Within LDA, wurtzite InSb (-1.5% uniaxial strain along [1-100]) is found to have an energy relative to the unstrained cell of 1.345 meV/atom and a uniaxial stress, positive in tension of -0.885 GPa.